{"compound": "Al at the Σ3 (112)[1-10] symmetric tilt grain boundary in fcc Rh", "system": "substituting for Rh, 2.83 solute atoms per nm²", "method": "LAK + Landauer transport", "remark": "the same calculation in r2SCAN missed its lab check on pure metals' clean boundaries; may not be converged", "excess specific resistance relative to the clean boundary [fΩ m²]": 0.122, "area-normalized resistance [fΩ m²]": 0.469, "average reflection probability R [%]": 52.2, "Landauer conductance per unit area [×10¹⁵ S/m²]": 1.113}
{"compound": "ordered Ge0.25Si0.75", "space_group": "P-4m2", "system": "Cr substituting for Ge (Cr(Ge)), an ordered alloy", "method": "r2SCAN with HSE06 band edges", "remark": "a further charge may be stable; a charge may not be stable; this method missed its lab check", "max. stable charge state q [e]": 0.00, "lowest stable charge state [e]": -1}
{"compound": "α-quartz SiO2", "space_group": "P3221", "system": "vacancy–Mg defect pair (V(O)–Mg(Si)), charge 0, atom: O with 3 Si at 1.77 to 1.82 Å, 1.8 Å from the defect", "method": "r2SCAN ΔSCF", "remark": "such values missed their lab check", "core-hole screening component of the oxygen 1s XPS chemical shift vs. the defect-free crystal [eV]": -0.41}
{"compound": "aqueous cleavage of the Si-N bond of SiCl(OH)2-NHSiH3 (a cluster model of nitride with leftover Cl) by water (helped by H3PO4)", "system": "3 further explicit waters, etchant at 1 mol/L, associative path", "method": "ωB97M-V/SMD//B3LYP-D4", "remark": "this method missed its lab check", "free energy of the pre-reaction complex with respect to the isolated reactants at 25 °C [kJ/mol]": 15.6, "Gibbs energy of activation Δ‡G for TS1 measured from the isolated reactants (formation of the Si-O bond, 25 °C) [kJ/mol]": 45.7, "Gibbs free energy of the first intermediate (adduct) relative to the separated reactants at 25 °C [kJ/mol]": 38.1, "Gibbs energy ΔG at 25 °C of transition state 2 (2 hydrogen transfers) referenced to infinitely separated reactants [kJ/mol]": 48.8, "ΔG of the second intermediate vs. separated reactants (adduct, 25 °C) [kJ/mol]": -1.9, "relative Gibbs energy of TS3 (Si-N scission, 25 °C, separated reactants = 0) [kJ/mol]": 16.8}
{"compound": "the aqueous reaction H2O + Si(OH)3(GeH3) → Si(OH)4 + GeH4", "system": "undissociated molecules at 1 mol/L in pure water, no explicit solvent", "method": "LC-ωPBE-D3(BJ)/SMD//B3LYP-D4", "remark": "checked against only a few measurements", "free-energy change ΔG from reactants to products at 25 °C [kJ/mol]": -103.1}
{"compound": "hydroxylated MgO(111), with 13.1 bridging OH per nm²", "system": "band of the Mg-O stretch of OH bonded to three Mg (2 modes per cell) at the reacting site after the step O-H* + MoO2Cl2 → O-MoO2Cl* + HCl, 0.9 nm² cell", "method": "GGA-PBEsol", "remark": "such values missed their lab check in r2SCAN+rVV10; the product may have lower forms; less sure, as it couples to atoms that were held", "intensity-weighted harmonic frequency ΣI_iω_i/ΣI_i [cm⁻¹]": 466}
{"compound": "P42/nmc ZrO2 containing 1.56% uncompensated V_O per O site", "system": "clamped to the polar phase's (001) plane at 0% biaxial strain, in its own lowest orientation, Zr32O63 cell", "method": "r2SCAN+rVV10", "remark": "not checked against measurements", "⟨ε∞⟩": 5.27}
{"compound": "a shorted capacitor of polar (Pca21) ZrO2 (001) between Ti-ended TiN(111) electrodes", "system": "6 cation planes thick, rock-salt TiN strained to fit the film, abrupt single-domain model, polarization counted from cubic fluorite, at the interface that the polarization points toward", "method": "r2SCAN+rVV10", "remark": "not checked against measurements; the film reconstructed here", "d(outermost film cations–first electrode plane) [Å]": 2.60, "vertical buckling in the electrode's terminating layer at the interface [Å]": 0.28, "total Bader charge in the interface-side half of the electrode slab [e/nm²]": 5.70, "average Bader charge per O atom in the film's outermost O layer [e]": -1.42, "maximum protrusion of film oxygen beyond the film's outermost cations [Å]": 1.51}
{"compound": "4-layer WSe2 slab with the stacking sequence AbA BcB AbA BcB", "system": "sites lettered from the bottom, anions in capitals, in an applied vertical field D/ε0, positive upward, atoms held fixed", "method": "HSE06 on r2SCAN+rVV10 geometries", "remark": "not checked against measurements", "theoretical Eg (E_ext = -2 V/nm) [eV]": 1.369, "theoretical Eg (E_ext = 0 V/nm) [eV]": 1.693, "theoretical Eg (E_ext = 2 V/nm) [eV]": 1.325}
{"compound": "gaseous CaO", "system": "name: calcium monoxide", "method": "ωB97X-D3(BJ)", "zero-point energy [eV]": 0.050, "harmonic vibrational frequency [cm⁻¹]": 800}
{"compound": "bixbyite Dy2O3", "system": "Cl substituting for O (Cl(O))", "method": "DD-RSH-CAM", "remark": "a lower state may be missing; a further charge may be stable; this method missed its lab check", "max. stable charge state q [e]": 1, "lowest stable charge state [e]": -1}
{"compound": "gas-phase reaction Al(CH3)3 + Si(NH2)4 → Al(CH3)2(NH2) + Si(CH3)(NH2)3", "system": "second reactant: a molecular model of an amino group; surface modeled: silicon nitride", "method": "ωB97X-D3(BJ)", "bond length r(Al–C) (reactant 1, reacting bond) [Å]": 1.96, "Mayer bond order of the first reactant's reacting aluminum–carbon bond": 1.05, "q_Hirshfeld(Al) in the first reactant [e]": 0.59, "reacting Si-N bond distance in reactant 2 [Å]": 1.72, "Mayer bond order of the reacting Si-N bond in the second reactant": 1.18, "silicon partial charge in reactant 2 (Hirshfeld scheme) [e]": 0.46}
{"compound": "amorphous TiO2 with 4.1 OH per nm², carrying the product of O-H* + Ru(PhEt)(Et-chd) → O-Ru(PhEt)(Et-chd·H)*", "system": "reaction Ru(PhEt)(Et-chd·H)* + H2 → Ru(Et-chd·H)(H2)* + PhEt (with the co-reactant's H-H bond parted), 1.46 nm² cell, gas at 10 Pa", "method": "transition-state theory on rev-vdW-DF2//r2SCAN+rVV10", "remark": "not checked against measurements; a lower path may exist; from a constrained structure, not a true saddle; one patch of a glass that a learned potential made; the precursor's own reaction is doubtful; with estimated vibrations", "Arrhenius Ea of the reaction from the adsorbed state at 250 °C [eV]": 0.60, "log10 k_fwd (k_fwd in s⁻¹, adsorbed reactant) at 250 °C": 5.8, "log10 γ (γ = reaction probability per collision) at 250 °C": -6.8}
{"compound": "Br-adsorbed Ge(100) (θ = 12.5 Br/nm², clean starting surface: p(2×2), buckled dimers)", "system": "reaction Br(g) → Br(surface), 1.28 nm² cell", "method": "RPBE//r2SCAN+rVV10", "remark": "r2SCAN+rVV10 missed its lab check on metals; a rebuilt layer, which a real surface needn't reach", "integral reaction energy at this coverage, averaged from zero coverage [eV]": -2.06}
{"compound": "RuO2", "space_group": "P42/mnm", "lab value": "formation enthalpy -72.8 kcal/mol, or -1.05 eV/atom (298 K)", "method": "rev-vdW-DF2", "remark": "not checked against measurements; open d shells are described poorly without a U", "heat of formation [eV atom⁻¹]": -1.2}
{"compound": "(100) surface of HfF4 with one extra HfF4 unit", "system": "reaction Hf(NH3)* + NH3(g) → Hf(NH3)2* at the added Hf atom (originally bonded to 6 F), 1.52 nm² cell", "method": "rev-vdW-DF2//r2SCAN+rVV10", "remark": "not checked against measurements", "reaction energy of the ligand's uptake [eV]": -1.45}
{"compound": "conversion of aqueous [Cr(HO2)(H2O)5]²⁺ to [Cr(HO2)2(H2O)4]⁺ by uptake of HO2⁻ and loss of H2O", "system": "ligand, in any protonation state: peroxide", "method": "LC-ωPBE-D3(BJ)/SMD//B3LYP-D4 with no outer waters", "remark": "the same calculation in ωB97M-V/SMD missed its lab check; the method's mean absolute error on like measurements is 8.8 log units", "lg K for complex formation at 25 °C": 18.3}
{"compound": "TaC(001)/m-HfO2(001)/TaC(001) MIM structure", "system": "model's 15 Hf atoms bonded to six O in the monoclinic HfO2(001) in a stack", "method": "PBEsol on r2SCAN geometries", "remark": "atoms' shifts narrowly missed their lab check; one small model of the interface; the shift's zero is unsure by a few tenths of an eV; the frozen core made Hf's shifts 21% too large in test molecules", "average initial-state Hf 4f core-level shift relative to the mean binding energy 3–5.5 Å from the metal in monoclinic HfO2(001) [eV]": 0.06, "lowest Hf 4f binding-energy shift in the initial-state approximation, with respect to the average for atoms 3–5.5 Å from the metal in monoclinic HfO2(001) [eV]": -0.65, "initial-state shift of the hafnium 4f binding energy (highest value, relative to the mean in monoclinic HfO2(001) at 3–5.5 Å from the metal) [eV]": 0.61}
{"compound": "zinc-blende InP", "system": "interstitial O diffusion, path: the lowest for long-range travel, charge 0", "method": "HSE", "remark": "the same calculation in r2SCAN missed its lab check", "activation volume for migration (positive when the barrier increases with pressure) [Å3]": -3.8, "strain derivative of the migration barrier for biaxial strain in the (001) plane (tensile positive), minimum over orientations [meV/%]": -9, "strain derivative of the migration barrier for biaxial strain in the (001) plane (tensile positive), maximum over orientations [meV/%]": 64, "minimum strain derivative of the migration barrier over orientations, uniaxial stress along [110] (tensile strain positive) [meV/%]": -5, "(∂Em/∂ε)_max over orientations, uniaxial stress along [110], tension positive [meV/%]": 35}
{"compound": "amorphous MoO3 slab with a surface OH density of 4.1 per nm², modeling the native oxide on molybdenum", "system": "full inhibitor layer of trimethoxy(propyl)silane (bound by Si(nPr)(OMe)3 → SiC5H13O2* + CH3O*), 1.46 nm² cell, 1.4 molecules per nm²", "method": "optB88-vdW//r2SCAN+rVV10", "remark": "r2SCAN+rVV10 missed its lab check on layers' densities and losses; not fully relaxed; one patch of a glass that a learned potential made; the reference surface relaxed to a lower form", "average energy change of the reaction per molecule [eV]": -1.33, "reaction energy of re-inserting the least stable molecule into the layer [eV]": -1.53}
{"compound": "gaseous IrOF3", "system": "name: trifluorooxoiridium", "method": "CCSD(T)//ωB97X-D3(BJ)", "remark": "not checked against measurements; spin-contaminated", "VIE [eV]": 11.80}
{"compound": "Al(acac)(CH3)2 adsorbate on the (110) facet of molybdenum", "system": "acac: acetylacetonate", "method": "rev-vdW-DF2", "remark": "some starts fell apart, so it may be short-lived", "shortest H–Mo bond length between adsorbate and surface [Å]": 2.04, "shortest C–Mo bond length between adsorbate and surface [Å]": 2.23, "shortest O–Mo bond length between adsorbate and surface [Å]": 2.12, "maximum Al-C bond length within the adsorbate [Å]": 1.99, "longest C-C bond length in the adsorbate [Å]": 1.51, "maximum Al-O bond length within the adsorbate [Å]": 1.86}
{"compound": "gas-phase dissociative ionization e⁻ + TiCl(NMe2)2 → TiCl(NMe2)⁺ + NMe2 + 2 e⁻", "method": "B2GP-PLYP-D3(BJ)//ωB97X-D3(BJ)", "remark": "not checked against measurements", "thermochemical onset at 0 K [eV]": 10.23}
{"compound": "zircon (ZrSiO4)", "system": "Gd substituting for Zr (Gd(Zr)), in the growth that favours it most, with chemical potentials relative to the elements of -8.32 eV for Gd and -9.29 eV for Zr", "method": "r2SCAN with HSE06 band edges + a polaron self-interaction correction", "remark": "the guest's 4f shell is frozen; not checked against measurements", "E_f(q = 0, EF = E_VBM) [eV]": 2.32}